Al2CaNi3 (P6/mmm), element: Ca | PET-MAD, harmonic (on a structure that the potential relaxed and DFT didn't) | wavenumber of the lowest-lying q = 0 optical phonon computed with an ML potential (negative for an unstable mode): 92 cm-1 | ML-potential frequency of the top Gamma-point phonon excluding the LO shift: 375 cm-1 | phonon ω_min over cell-doubling q (ML potential, < 0 if imaginary): 71 cm-1 | largest imaginary phonon frequency from a machine-learning potential (given as negative, 0 if none): 0 cm-1 | MLIP maximum phonon frequency: 386 cm-1 | MLIP-predicted mean phonon wavenumber: 212 cm-1